Computed values

HSE06 hybrid DFT run on cubic Mg1 Se4 Zn3 in P-43m, No. 215, substitutional vanadium on the Mg site, atomically ordered alloy finished: shortest V–Se separation, defect charge +1 = 2.45 Å, V dopant offset from the lattice site at q = +1 = 0.01 Å, shortest V–Se separation, defect charge 0 = 2.52 Å, V dopant offset from the lattice site at q = 0 = 0.15 Å